{"compound": "GaInO4Zn", "space_group": "R3m, #160", "system": "Fe_In, ordered model, charge state 0, 5 unpaired spins, defect density 1e20 cm^-3, relaxation time approximation at 300 K", "method": "r²SCAN + T-matrix and Boltzmann transport", "remark": "this method missed its lab check; leaves out scattering by the defect's spin or reorientation; the real, disordered material conducts heat much less well", "phonon mean free path Λ corresponding to a normalized cumulative thermal conductivity of 50% [nm]": 160}